formula & space group & system & theory & remark & substitution energy [eV] \\
\hline
Pd5ZnP & P4/mmm, tetragonal & point defect Cl_P, 1 in 4 & r²SCAN & - & 2.89 \\
Al3AsSb2 & Pm, monoclinic & point defect Si_Al (site 4 of 6), 1 in 12 & GGA-PBEsol & - & 1.39 \\
LaAg8Te6 & R-3, rhombohedral & point defect Sb_Ag (7-fold site), 1 in 16 & r2SCAN+rVV10 & - & 0.42 \\
Y2CuO4 & Cmce, orthorhombic & point defect Lu_Y, 1 in 8 & HSE & - & 0.20 \\
ordered HgSe0.2Te0.8 & Cm, monoclinic & point defect Au_Hg (site 5 of 5), 1 in 15 & r2SCAN+SOC & doubtful: it includes the strain energy of another functional's geometry & 0.62 \\
Ga7As2Sb5 & Cm, monoclinic & point defect Sn_Sb (site 5 of 5), 1 in 15 & r²SCAN & - & 0.83 \\
HfRu3C & Pm-3m, cubic & point defect P_C, 1 in 8 & GGA-PBEsol & - & 1.23 \\
α-Si3N4 & - & point defect Cd_Si (site 2 of 2), 1 in 12 & rVV10 & doubtful: it includes the strain energy of another functional's geometry & 7.97 \\
MgGa2SiN4 & I-42m & Cd substituting for Ga, 1 in 10 & HSE & - & 4.42 \\
Y2SnN & P63/mmc, hexagonal & point defect C_N, 1 in 8 & GGA-PBEsol & - & 2.55 \\
NiCu2O4 & Fddd, orthorhombic & point defect Co_Ni, 1 in 4 & r²SCAN & - & -0.94 \\
Pd4Ni2Ge2Si & Amm2 & Zn substituting for Pd (site 1 of 3), 1 in 16 & HSE & - & 1.08 \\
Ta2PdSe6 & C2/m, monoclinic & point defect Nb_Ta, 1 in 6 & r2SCAN+D3(BJ) & - & -0.13 \\
Zr2InAl & I4/mmm & Fe substituting for Al, 1 in 8 & HSE & - & 1.18 \\
YCu3O4 & Pm-3n, cubic & point defect F_O, 1 in 16 & WC & doubtful: it includes the strain energy of another functional's geometry & -0.40 \\
Sc5Si3 & P63/mcm & Ca substituting for Sc (8-fold site), 1 in 30 & GGA-PBEsol & - & 1.30 \\
β-CoAl & - & point defect Mn_Al, 1 in 16 & GGA-PBEsol & - & 1.31 \\
Cd2Hg2Se3Te & P3m1, trigonal & point defect Sb_Se (next to 1 Cd and 3 Hg), 1 in 12 & PET-OMat-S (machine-learned potential) & - & 1.17 \\
CaCrF5 & C2/c, monoclinic & point defect Y_Ca, 1 in 4 & r²SCAN & doubtful & -0.60 \\
Zr2Se & P63/mmc, hexagonal & point defect S_Se, 1 in 8 & MS-B86bl & doubtful: it includes the strain energy of another functional's geometry & -0.43 \\
chalcopyrite CuBSe2 & - & point defect In_Cu, 1 in 10 & r2SCAN+D3(BJ)-ATM & - & 2.73 \\
NaBiZr2O6 & R3, rhombohedral & point defect Sn_Bi, 1 in 4 & r2SCAN+rVV10 & - & 0.40 \\
AgInSe2 & R-3m & Co substituting for Ag, 1 in 7 & SCAN+rVV10 & doubtful: it includes the strain energy of another functional's geometry & 0.89 \\
Ca2CuO3 & Immm, orthorhombic & point defect Ga_Cu, 1 in 5 & HSE & doubtful: it includes the strain energy of another functional's geometry & -1.43 \\